Sc6BiSb2Se3 in C2/m, No. 12 by r²SCAN+D3(BJ)+SOC → volume per atom 22.6 Å3/atom
SrGaSi in P-6m2, No. 187 by r²SCAN+rVV10 → volume per atom 23.6 Å3/atom
Cs2Zn2STe2 in C2/m by HSE06 hybrid DFT → volume per atom 34.7 Å3/atom
Mg5Pd6Sn in P2/m by SevenNet-0 (machine-learned potential) (remark: doubtful) → volume per atom 16.5 Å3/atom
LaRhNiGa2 in P4/nmm by r²SCAN+rVV10 → volume per atom 17.7 Å3/atom
CoPdNi in C2/m, No. 12 by EAM (force field) → volume per atom 12.5 Å3/atom
Sc5As4Se in I4/m by HSE06 hybrid DFT → volume per atom 20.4 Å3/atom
BiSb3As4Se4 in Cm, No. 8 by r²SCAN+D3(BJ) → volume per atom 26.8 Å3/atom